r2SCAN+rVV10 predicts that the 119Sn Mössbauer spectrum of Ag2SSnTe2 in Cmc21 has a Sn Mössbauer isomer shift with respect to CaSnO3 or SnO2 of 1.90 mm/s, a Sn Mössbauer ΔEQ of 1.24 mm/s, a zz component of the Sn electric-field-gradient tensor in its principal axis system of -14.5 ×10²¹ V/m² and a ηQ(Sn) of 0.46.